First-principles data

a-InGaZnO₄ (cooling rate 3 K/ps), metal with a share of the trapped electrons at an O vacancy (charge 0) | r2SCAN ΔSCF (remark: not checked against measurements; a learned potential made the glass) | core-level Ga 2p binding-energy shift (relative to its element's mean in the defect-free film, mean over 20 sites where that is Ga): -0.38 eV | core-level Ga 2p binding-energy shift (relative to its element's mean in the defect-free film, lowest of 20 sites where that is Ga): -0.91 eV | core-level Ga 2p binding-energy shift (relative to its element's mean in the defect-free film, highest of 20 sites where that is Ga): 0.09 eV | scatter (1σ) of the core-level Ga 2p binding-energy shift (over 20 sites where that is Ga): 0.27 eV
In-Ga-Zn oxide (amorphous, 1:4:1 metal atomic ratio), Ga atom (neighbours O at 1.79, 1.83 and 1.83 Å; H at 1.76 Å; nearest metal Ga at 3.16 Å; 1.76 Å from the defect) at an O vacancy holding one H (charge +1; as H on metal; the missing O was bonded to 3 Ga; nearest metals Ga at 1.8 Å, Ga at 2.0 Å, Ga at 2.5 Å, Ga at 3.4 Å and In at 3.6 Å) | LAK ΔSCF on r2SCAN geometries (remark: not checked against measurements; a learned potential made the glass; without the cell's charged background, about 0.2 eV higher per unit of positive charge) | core-level Ga 2p binding-energy shift (relative to its element's mean in the defect-free film): 0.33 eV
zincblende GaAs (F-43m), interstitial Rh (Rhᵢ), charge -1, atom: Ga with 4 As at 2.45 to 2.56 Å and 1 Rh at 2.47 Å, 2.5 Å from the defect | HSE06 ΔSCF on r2SCAN geometries (remark: such values missed their lab check, which had only other elements; one k-point can split like atoms by about 0.3 eV) | core-level Ga 2p binding-energy shift (relative to the perfect crystal): -0.64 eV
amorphous In-Ga oxide (In:Ga = 2:1), Ga atom (neighbours O at 1.85, 1.90 and 1.98 Å; H at 1.57 Å; nearest metal Ga at 3.10 Å; 1.57 Å from the defect) at interstitial H (charge -1; as H on metal; nearest metals Ga at 1.6 Å, In at 2.5 Å, In at 2.8 Å, In at 3.0 Å and Ga at 3.2 Å) | HSE06 ΔSCF on r2SCAN geometries (remark: not checked against measurements; a learned potential made the glass; usually not the lowest form at this charge; without the cell's charged background, about 0.2 eV higher per unit of positive charge) | core-level Ga 2p binding-energy shift (relative to its element's mean in the defect-free film): -0.36 eV
amorphous In-Ga-Zn oxide (In:Ga:Zn = 2:3:1), Ga atom (neighbours O at 1.87, 1.88, 1.94 and 2.08 Å; H at 1.71 Å; nearest metal Zn at 2.90 Å; 1.71 Å from the defect) at an O vacancy holding one H (charge -1; as H on metal; the missing O was bonded to 1 In and 2 Ga; nearest metals In at 1.8 Å, Ga at 1.8 Å, Ga at 2.4 Å, Zn at 2.8 Å and In at 2.9 Å) | LAK ΔSCF on r2SCAN geometries (remark: not checked against measurements; a learned potential made the glass; metals trap two of the electrons, and in HSE06 such forms are almost never as stable as charge +1; without the cell's charged background, about 0.2 eV higher per unit of positive charge) | core-level Ga 2p binding-energy shift (relative to its element's mean in the defect-free film): -0.34 eV
amorphous In-Ga-Zn oxide (In:Ga:Zn = 2:1:1), Ga atom (with a share of the trapped electrons; neighbours O at 1.87, 1.95 and 1.96 Å; nearest metal In at 2.66 Å; 1.62 Å from the defect) at an O vacancy with one H 2.3 Å away (charge -1; as H on metal; the missing O was bonded to 1 In, 1 Ga and 1 Zn; the metals nearest to the vacant site are Ga at 1.6 Å, In at 1.8 Å, Zn at 2.6 Å, Zn at 2.9 Å and Ga at 3.4 Å) | LAK ΔSCF on r2SCAN geometries (remark: not checked against measurements; a learned potential made the glass; metals trap two of the electrons, and in HSE06 such forms are almost never as stable as charge +1; without the cell's charged background, about 0.2 eV higher per unit of positive charge) | core-level Ga 2p binding-energy shift (relative to its element's mean in the defect-free film): -0.46 eV
non-crystalline In-Ga oxide of metal composition In:Ga = 1:2, Ga atom (with a share of the trapped electrons; neighbours O at 1.87, 1.97 and 2.11 Å; nearest metal In at 2.64 Å; 1.78 Å from the defect) at an O vacancy (charge 0; the missing O was bonded to 2 In and 1 Ga; nearest metals In at 1.6 Å, Ga at 1.8 Å, In at 2.7 Å, Ga at 3.0 Å and Ga at 3.3 Å) | HSE06 ΔSCF on r2SCAN geometries (remark: not checked against measurements; a learned potential made the glass) | core-level Ga 2p binding-energy shift (relative to its element's mean in the defect-free film): -0.14 eV
a-HfO₂-coated a-InGaZn₄O₇, Ga atom (bonded to 4 O at 1.85 to 1.87 Å; 3.8 Å from the defect's centre; 1.8 Å into the amorphous InGaZn4O7 from the interface) at an O vacancy with added 2 H (charge +4; 2.0 Å into the amorphous InGaZn4O7 from the interface) in a stack | PBEsol ΔSCF on HSE06 geometries (remark: atoms' shifts narrowly missed their lab check; one small model of the interface; includes a wider rearrangement of the stack; the passivant doesn't stay bonded at the defect) | core-level Ga 2p binding-energy shift (relative to the mean line inside the amorphous InGaZn4O7 without the defect): 0.49 eV | initial-state part of the Ga 2p shift (relative to the mean line inside the amorphous InGaZn4O7 without the defect): 0.61 eV | final-state (screening) part of the Ga 2p shift (relative to the mean line inside the amorphous InGaZn4O7 without the defect): -0.12 eV
coherent epitaxial film of Al₀.₂₅Ga₀.₇₅N on the (0001) surface of GaN, Ga atom (bonded to 3 N at 1.86 to 1.87 Å; 2.4 Å from the defect's centre; 0.8 Å into the GaN from the interface at the Ga face (0001) of GaN) at an N vacancy (charge +3; 1.6 Å into the GaN from the interface at the Ga face (0001) of GaN) in a stack | HSE06 ΔSCF (remark: atoms' shifts narrowly missed their lab check; one small model of the interface; the alloy is an ordered stand-in) | core-level Ga 2p binding-energy shift (relative to the mean line inside the GaN without the defect): 2.03 eV
Ga₂O₃ in the amorphous state, Ga atom (with a share of the trapped electrons; neighbours O at 1.91, 1.93 and 1.95 Å; nearest metal Ga at 2.45 Å; 1.14 Å from the defect) at an O vacancy with one H 2.5 Å away (charge -1; as H on metal; the missing O was bonded to 3 Ga; the metals nearest to the vacant site are Ga at 1.1 Å, Ga at 1.6 Å, Ga at 2.5 Å, Ga at 3.1 Å and Ga at 3.4 Å) | HSE06 ΔSCF on r2SCAN geometries (remark: not checked against measurements; a learned potential made the glass; metals trap two of the electrons; without the cell's charged background, about 0.2 eV higher per unit of positive charge) | core-level Ga 2p binding-energy shift (relative to its element's mean in the defect-free film): -0.12 eV
wurtzite AlN (P63mc), Ga on Al's site next to Ti on Al's site, charge +1, atom: Ga with 4 N at 1.93 to 1.99 Å, part of the defect | r2SCAN ΔSCF (remark: such values missed their lab check, which had only other elements) | core-level Ga 2p binding-energy shift (relative to Ga on Al's site at charge 0): 0.58 eV | initial-state part of the Ga 2p shift (relative to Ga on Al's site at charge 0): 0.61 eV | final-state (screening) part of the Ga 2p shift (relative to Ga on Al's site at charge 0): -0.03 eV
a-SiO₂-coated a-InGaZnO₄, Ga atom (bonded to 4 O at 1.84 to 1.97 Å; 2.0 Å from the defect's centre; 2.4 Å into the amorphous InGaZnO4 from the interface) at an O vacancy (charge +2; 2.2 Å into the amorphous InGaZnO4 from the interface) in a stack | PBEsol ΔSCF on HSE06 geometries (remark: atoms' shifts narrowly missed their lab check; one small model of the interface; includes a wider rearrangement of the stack; an unsure alignment; the defect has rebonded away from its first site) | core-level Ga 2p binding-energy shift (relative to the mean line inside the amorphous InGaZnO4 without the defect): 0.22 eV | initial-state part of the Ga 2p shift (relative to the mean line inside the amorphous InGaZnO4 without the defect): 0.26 eV | final-state (screening) part of the Ga 2p shift (relative to the mean line inside the amorphous InGaZnO4 without the defect): -0.04 eV
Al2O3 on Al0.25Ga0.75N(0001), Ga atom (bonded to 3 N at 1.92 to 1.95 Å and 1 S at 2.26 Å; bonded to the added S; 1.7 Å into the Al0.25Ga0.75N from the interface at the N face (000-1) of Al0.25Ga0.75N) at an N dangling bond (backed by two Ga and one Al) with S in place of the N (charge 0; 0.6 Å into the Al0.25Ga0.75N from the interface at the N face (000-1) of Al0.25Ga0.75N) in a stack | PBEsol ΔSCF on HSE06 geometries (remark: atoms' shifts narrowly missed their lab check; one small model of the interface; the glass has partly ordered) | core-level Ga 2p binding-energy shift (relative to the mean line inside the Al0.25Ga0.75N without the defect): 0.24 eV | initial-state part of the Ga 2p shift (relative to the mean line inside the Al0.25Ga0.75N without the defect): 0.34 eV | final-state (screening) part of the Ga 2p shift (relative to the mean line inside the Al0.25Ga0.75N without the defect): -0.10 eV
non-crystalline In-Ga oxide of metal composition In:Ga = 1:5, Ga atom (with a share of the trapped electrons; neighbours O at 1.89, 1.94 and 1.96 Å; nearest metal Ga at 2.55 Å; 1.41 Å from the defect) at an O vacancy (charge 0; the missing O was bonded to 3 Ga; nearest metals Ga at 1.4 Å, Ga at 1.7 Å, Ga at 2.8 Å, Ga at 3.1 Å and Ga at 3.3 Å) | r2SCAN ΔSCF (remark: not checked against measurements; a learned potential made the glass; includes a lasting rearrangement of the glass) | core-level Ga 2p binding-energy shift (relative to its element's mean in the defect-free film): -0.91 eV
Al2O3 on GaN(0001), Ga atom (bonded to 4 N at 1.85 to 1.98 Å; 3.1 Å from the defect's centre; 4.2 Å into the GaN from the interface at the N face (000-1) of GaN) at a Ga vacancy (charge -2; spin moment 1 μB; 4.2 Å into the GaN from the interface at the N face (000-1) of GaN) in a stack | PBEsol ΔSCF on HSE06 geometries (remark: atoms' shifts narrowly missed their lab check; one small model of the interface; the glass has partly ordered; the mean of any spin-split line) | core-level Ga 2p binding-energy shift (relative to the same atom without the defect): -1.03 eV
SiO₂/GaN structure with polar interfaces, Ga atom (bonded to 1 O at 1.89 Å and 3 N at 1.91 to 2.00 Å; bonded to the added O; 1.3 Å into the GaN from the interface at the N face (000-1) of GaN) at an N dangling bond (backed by three Ga) with O in place of the N (charge 0; 1.0 Å into the GaN from the interface at the N face (000-1) of GaN) in a stack | r2SCAN ΔSCF on HSE06 geometries (remark: atoms' shifts narrowly missed their lab check; one small model of the interface) | core-level Ga 2p binding-energy shift (relative to the same atom without the defect): 0.22 eV
amorphous In-Ga-Zn oxide (In:Ga:Zn = 4:1:1), Ga atom (neighbours O at 1.80, 1.83 and 1.90 Å; H at 1.69 Å; nearest metal Zn at 2.87 Å; 1.6 Å from the defect) at an O vacancy holding one H (charge +1; as H on metal; the missing O was bonded to 2 In, 1 Ga and 1 Zn; nearest metals Ga at 1.6 Å, Zn at 2.1 Å, In at 2.4 Å, In at 2.5 Å and Ga at 3.2 Å) | r2SCAN ΔSCF (remark: not checked against measurements; a learned potential made the glass; without the cell's charged background, about 0.2 eV higher per unit of positive charge) | core-level Ga 2p binding-energy shift (relative to its element's mean in the defect-free film): 0.05 eV
non-crystalline Ga-Zn oxide of metal composition Ga:Zn = 1:2, Ga atom (neighbours O at 1.76, 1.77 and 1.79 Å; nearest metal Zn at 2.84 Å; 2.59 Å from the defect) at an O vacancy (charge +2; the missing O was bonded to 1 Ga and 2 Zn; nearest metals Zn at 1.7 Å, Ga at 2.6 Å, Zn at 3.1 Å, Zn at 3.2 Å and Ga at 3.3 Å) | r2SCAN ΔSCF (remark: not checked against measurements; a learned potential made the glass; without the cell's charged background, about 0.2 eV higher per unit of positive charge) | core-level Ga 2p binding-energy shift (relative to its element's mean in the defect-free film): 0.67 eV
Si₃N₄/Al₀.₂₅Ga₀.₇₅N structure with polar interfaces, Ga atom (bonded to 1 H at 1.90 Å and 4 N at 1.93 to 2.02 Å; bonded to the added H; 3.3 Å into the Al0.25Ga0.75N from the interface at the metal face (0001) of Al0.25Ga0.75N) at interstitial H (charge -1; 2.6 Å into the Al0.25Ga0.75N from the interface at the metal face (0001) of Al0.25Ga0.75N) in a stack | PBEsol ΔSCF on HSE06 geometries (remark: atoms' shifts narrowly missed their lab check; one small model of the interface) | core-level Ga 2p binding-energy shift (relative to the mean line inside the Al0.25Ga0.75N without the defect): -0.80 eV | initial-state part of the Ga 2p shift (relative to the mean line inside the Al0.25Ga0.75N without the defect): -0.83 eV | final-state (screening) part of the Ga 2p shift (relative to the mean line inside the Al0.25Ga0.75N without the defect): 0.03 eV
amorphous Ga-Zn oxide (Ga:Zn = 5:1), Ga atom (with a share of the trapped electrons; neighbours O at 1.86, 1.88 and 1.98 Å; nearest metal Ga at 2.38 Å; 1.7 Å from the defect) at an O vacancy with one H 3.9 Å away (charge -1; as H on metal; the missing O was bonded to 2 Ga and 2 Zn; the metals nearest to the vacant site are Ga at 1.4 Å, Ga at 1.7 Å, Ga at 2.1 Å, Ga at 3.0 Å and Ga at 3.6 Å) | LAK ΔSCF on r2SCAN geometries (remark: not checked against measurements; a learned potential made the glass; metals trap two of the electrons; without the cell's charged background, about 0.2 eV higher per unit of positive charge) | core-level Ga 2p binding-energy shift (relative to its element's mean in the defect-free film): -0.54 eV
amorphous Ga-Zn oxide (Ga:Zn = 2:1), Ga atom (neighbours O at 1.78, 1.85, 1.86 and 1.90 Å; nearest metal Ga at 2.85 Å), defect-free, quenched sample 7 | r2SCAN ΔSCF (remark: not checked against measurements; a learned potential made the glass) | core-level Ga 2p binding-energy shift (relative to its element's mean in the defect-free film): -0.02 eV
amorphous In-Ga-Zn oxide (In:Ga:Zn = 2:1:2), Ga atom (neighbours O at 1.81, 1.83 and 1.91 Å; H at 1.52 Å; nearest metal In at 3.01 Å; 1.52 Å from the defect) at an O vacancy with one H 3.5 Å away (charge -1; as H on metal; the missing O was bonded to 1 In, 1 Ga and 1 Zn; the metals nearest to the vacant site are Zn at 1.7 Å, In at 1.9 Å, In at 2.4 Å, Zn at 3.3 Å and In at 3.4 Å) | LAK ΔSCF on r2SCAN geometries (remark: not checked against measurements; a learned potential made the glass; it may ionize in a larger cell; metals trap two of the electrons, and in HSE06 such forms are almost never as stable as charge +1; without the cell's charged background, about 0.2 eV higher per unit of positive charge) | core-level Ga 2p binding-energy shift (relative to its element's mean in the defect-free film): 0.09 eV
In-Ga-Zn oxide (amorphous, 1:3:2 metal atomic ratio), Ga atom (with a share of the trapped electrons; neighbours O at 1.84, 1.89 and 1.91 Å; nearest metal In at 2.70 Å; 1.37 Å from the defect) at an O vacancy with one H 3.8 Å away (charge -1; as H on metal; the missing O was bonded to 3 Ga; the metals nearest to the vacant site are Ga at 1.4 Å, In at 2.1 Å, Zn at 2.4 Å, Ga at 3.3 Å and Ga at 3.4 Å) | LAK ΔSCF on r2SCAN geometries (remark: not checked against measurements; a learned potential made the glass; metals trap two of the electrons, and in HSE06 such forms are almost never as stable as charge +1; without the cell's charged background, about 0.2 eV higher per unit of positive charge) | core-level Ga 2p binding-energy shift (relative to its element's mean in the defect-free film): -0.67 eV
zincblende GaP (F-43m), vacancy-Te pair (VP–TeP), charge +2, atom: Ga with 2 P at 2.41 Å, 1 Ga at 2.80 Å and 1 Te at 2.82 Å, 1.8 Å from the defect | PBEsol ΔSCF on r2SCAN geometries (remark: such values missed their lab check, which had only other elements; one k-point can split like atoms by about 0.3 eV) | core-level Ga 2p binding-energy shift (relative to the perfect crystal): 0.48 eV
In-Ga-Zn oxide (amorphous, 1:1:4 metal atomic ratio), Ga atom (neighbours O at 1.83, 1.85 and 1.88 Å; H at 1.63 Å; nearest metal Zn at 2.96 Å; 1.63 Å from the defect) at an O vacancy holding two H (charge +2; as one H on metal and a hydroxyl; the missing O was bonded to 1 In, 1 Ga and 2 Zn; nearest metals Ga at 1.9 Å, Zn at 2.0 Å, In at 2.6 Å, Ga at 3.3 Å and Zn at 3.5 Å) | HSE06 ΔSCF on r2SCAN geometries (remark: not checked against measurements; a learned potential made the glass; the structure isn't a minimum in HSE06; without the cell's charged background, about 0.2 eV higher per unit of positive charge) | core-level Ga 2p binding-energy shift (relative to its element's mean in the defect-free film): 0.45 eV
non-crystalline In-Ga oxide of metal composition In:Ga = 1:1, Ga atom (with a share of the trapped electrons; neighbours O at 1.91, 1.92 and 1.94 Å; nearest metal In at 2.69 Å; 1.72 Å from the defect) at an O vacancy holding one H (charge -1; as H on metal; the missing O was bonded to 3 In and 1 Ga; nearest metals In at 1.6 Å, Ga at 1.7 Å, In at 2.4 Å, In at 2.4 Å and Ga at 3.6 Å) | r2SCAN ΔSCF (remark: not checked against measurements; a learned potential made the glass; metals trap two of the electrons, and in HSE06 such forms are almost never as stable as charge +1; without the cell's charged background, about 0.2 eV higher per unit of positive charge) | core-level Ga 2p binding-energy shift (relative to its element's mean in the defect-free film): 0.18 eV
In-Ga-Zn oxide (amorphous, 3:2:1 metal atomic ratio), random atom, free of defects | r2SCAN ΔSCF (remark: not checked against measurements; a learned potential made the glass) | core-level Ga 2p binding-energy shift (relative to its element's mean in the defect-free film, mean over 16 sites): 0.05 eV | core-level Ga 2p binding-energy shift (relative to its element's mean in the defect-free film, lowest of 16 sites): -0.22 eV | core-level Ga 2p binding-energy shift (relative to its element's mean in the defect-free film, highest of 16 sites): 0.76 eV | scatter (1σ) of the core-level Ga 2p binding-energy shift (over 16 sites): 0.24 eV | core-level Ga 2p binding-energy shift (relative to its element's mean in the defect-free film, mean over the 13 sites where it's bonded to 4 O): 0.07 eV | core-level Ga 2p binding-energy shift (relative to its element's mean in the defect-free film, mean over the 3 sites where it's bonded to 5 O): -0.05 eV
In-Ga-Zn oxide (amorphous, 5:1:3 metal atomic ratio), Ga atom (neighbours O at 1.82, 1.85, 1.85 and 2.00 Å; nearest metal Zn at 2.83 Å; 1.77 Å from the defect) at an O vacancy (charge +2; the missing O was bonded to 1 In, 1 Ga and 1 Zn; nearest metals Ga at 1.8 Å, Zn at 2.1 Å, In at 2.4 Å, Zn at 3.3 Å and In at 3.4 Å) | HSE06 ΔSCF on r2SCAN geometries (remark: not checked against measurements; a learned potential made the glass; without the cell's charged background, about 0.2 eV higher per unit of positive charge) | core-level Ga 2p binding-energy shift (relative to its element's mean in the defect-free film): 0.39 eV
a-HfO₂-coated a-InGaZnO₄, Ga atom (bonded to 3 O at 1.85 to 1.92 Å and 1 In at 2.77 Å; 1.5 Å from the defect's centre; 6.8 Å into the amorphous InGaZnO4 from the interface) at an O vacancy (charge 0; 6.3 Å into the amorphous InGaZnO4 from the interface) in a stack | HSE06 ΔSCF (remark: atoms' shifts narrowly missed their lab check; one small model of the interface; includes a wider rearrangement of the stack) | core-level Ga 2p binding-energy shift (relative to the same atom without the defect): -0.39 eV
In-Ga-Zn oxide (amorphous, 1:3:6 metal atomic ratio), Ga atom (with a share of the trapped electrons; neighbours O at 1.88, 1.88 and 1.93 Å; nearest metal Zn at 2.52 Å; 1.69 Å from the defect) at an O vacancy holding one H (charge -1; as H on metal; the missing O was bonded to 1 Ga and 3 Zn; nearest metals Zn at 1.5 Å, Ga at 1.7 Å, Zn at 2.0 Å, Zn at 2.3 Å and Ga at 3.4 Å) | LAK ΔSCF on r2SCAN geometries (remark: not checked against measurements; a learned potential made the glass; metals trap two of the electrons, and in HSE06 such forms are almost never as stable as charge +1; without the cell's charged background, about 0.2 eV higher per unit of positive charge) | core-level Ga 2p binding-energy shift (relative to its element's mean in the defect-free film): -0.66 eV
In-Ga-Zn oxide (amorphous, 2:1:3 metal atomic ratio), Ga atom (with a share of the trapped electrons; neighbours O at 1.88, 2.00, 2.08 and 2.13 Å; nearest metal In at 2.86 Å; 1.88 Å from the defect) at an O vacancy holding one H (charge -1; as H on metal; the missing O was bonded to 2 In and 1 Ga; nearest metals In at 1.9 Å, Ga at 1.9 Å, In at 2.4 Å, Zn at 2.6 Å and Zn at 3.3 Å) | LAK ΔSCF on r2SCAN geometries (remark: not checked against measurements; a learned potential made the glass; it may ionize in a larger cell; metals trap two of the electrons, and in HSE06 such forms are almost never as stable as charge +1; without the cell's charged background, about 0.2 eV higher per unit of positive charge) | core-level Ga 2p binding-energy shift (relative to its element's mean in the defect-free film): -0.62 eV
wurtzite GaN (P6₃mc), O-Li pair (ON–LiGa), charge -1, atom: Ga with 3 N at 1.92 to 1.93 Å and 1 O at 1.95 Å, 2.0 Å from the defect | PBEsol ΔSCF on r2SCAN geometries (remark: such values missed their lab check, which had only other elements) | core-level Ga 2p binding-energy shift (relative to the perfect crystal): 0.05 eV